First-principles data

Hf<sub>4</sub>ZrTiN<sub>6</sub> in P-1, #2 | PBEsol | DOS near E<sub>F</sub> (about ±0.4 eV) 0.328 states/eV per atom